Within LDA on r2SCAN+rVV10 geometries, a free-standing (111) film of 8 cation layers cut from monoclinic (P21/c) ZrO2 (with 4 H2O taken up on each face per 49 Å² cell) (remark: not checked against measurements) is found to have a relative energy ΔE taking the bulk m-phase (P21/c) and isolated H2O at 0 K as zero of -98.7 meV per cation. a free-standing (110) film of 8 cation layers cut from monoclinic (P21/c) Hf0.5Zr0.5O2 (Hf and Zr in alternate planes, with 3 H2O taken up on each face per 38 Å² cell) was studied in PBEsol on r2SCAN+rVV10 geometries (remark: not checked against measurements), where its relative energy ΔE taking the bulk m-phase (P21/c) and isolated H2O at 0 K as zero equals -107.5 meV per cation and its relative energy of the parent bulk polymorph, referenced to bulk monoclinic P21/c equals 0.1 meV per cation. Within LDA on r2SCAN+rVV10 geometries, a freestanding HfO2 membrane with (110) faces and 8 cation layers, derived from the polar oIII polymorph (Pca2_1) (polar axis c, with 1 H2O taken up on each face per 36 Å² cell) (remark: not checked against measurements) is found to have a relative energy ΔE taking the bulk m-phase (P21/c) and isolated H2O at 0 K as zero of 281.7 meV per cation and a relative energy of the parent bulk polymorph, referenced to bulk monoclinic P21/c of 48.6 meV per cation.